MgTiAg4 (Cmmm) was studied in DFT (r2SCAN), where its distance from silver to the furthest atom in its first coordination sphere equals 2.983 Å.

Within HSE06+D3, AgAuCl4 (C2/m) (uniaxially strained by +3% along [001]) is found to have a distance from silver to the furthest atom in its first coordination sphere of 2.698 Å and an average lateral strain of -0.816 %.

Within DFT (r2SCAN), Ag3Al5 (Cm) (-2% biaxial strain in the (001) plane) is found to have a distance from silver to the furthest atom in its first coordination sphere of 2.956 Å and a strain component in the direction normal to (001) of 1.858 %.

PtAgCuAl (Pmmm) ((001) in-plane biaxial strain of +0.8%) was studied in DFT (r2SCAN), where its distance from silver to the furthest atom in its first coordination sphere equals 2.846 Å and its strain component in the direction normal to (001) equals -0.934 %.

Ag2Cu2AlInGa2Se4Te4 (C2) ((100) in-plane biaxial strain of +1%) was studied in DFT (r2SCAN), where its distance from silver to the furthest atom in its first coordination sphere equals 2.769 Å and its strain component in the direction normal to (100) equals -0.783 %.

Ag4NiIn3 (P2/m) (+1% biaxial strain in the (100) plane) was studied in DFT (r2SCAN), where its distance from silver to the furthest atom in its first coordination sphere equals 3.862 Å.

Within DFT (r2SCAN), Ag7Cu3 (C2/m) (under an applied pressure of 4 GPa) is found to have a distance from silver to the furthest atom in its first coordination sphere of 2.977 Å and a relative volume variation of -3.159 %.

AgF2 (Cmce) (+1.5% biaxial strain in the (010) plane) was studied in r2SCAN+D3(BJ), where its distance from silver to the furthest atom in its first coordination sphere equals 2.088 Å and its strain component in the direction normal to (010) equals -1.214 %.

AgInSn (C2/m) (uniaxially strained by +1% along [001]) was studied in DFT (r2SCAN), where its distance from silver to the furthest atom in its first coordination sphere equals 2.938 Å.

Ru4Cu3Ag2 (Imm2) (at 2 GPa) was studied in DFT (r2SCAN), where its distance from silver to the furthest atom in its first coordination sphere equals 2.830 Å and its relative volume variation equals -0.969 %.

Within DFT (r2SCAN), Ni3AgSb2Bi (Cm) (uniaxially strained by +0.75% along [001]) is found to have a distance from silver to the furthest atom in its first coordination sphere of 3.357 Å and an average lateral strain of -0.277 %.

Ag3Cu5 (P2/m) (-1.5% biaxial strain in the (001) plane) was studied in DFT (r2SCAN), where its distance from silver to the furthest atom in its first coordination sphere equals 2.792 Å and its strain component in the direction normal to (001) equals 2.456 %.

AgCu4NiSn2 (Pmm2) was studied in DFT (r2SCAN), where its distance from silver to the furthest atom in its first coordination sphere equals 2.988 Å.

Within DFT (r2SCAN), ScAg5 (C2/m) ((010) in-plane biaxial strain of +2%) is found to have a distance from silver to the furthest atom in its first coordination sphere of 3.097 Å and a strain component in the direction normal to (010) of -3.097 %.

Within r2SCAN+rVV10, CuAg3Mo2Te8 (F222) ((010) in-plane biaxial strain of +1%) is found to have a distance from silver to the furthest atom in its first coordination sphere of 3.069 Å and a strain component in the direction normal to (010) of -0.637 %.

Ag2BiAsSe4 (Imma) (under an applied pressure of 2 GPa) was studied in DFT (r2SCAN), where its distance from silver to the furthest atom in its first coordination sphere equals 2.897 Å and its relative volume variation equals -2.791 %.

Within DFT (r2SCAN), Ag2ZnGa2S5 (Cm) ((001) in-plane biaxial strain of -1%) is found to have a distance from silver to the furthest atom in its first coordination sphere of 2.554 Å and a strain component in the direction normal to (001) of 1.162 %.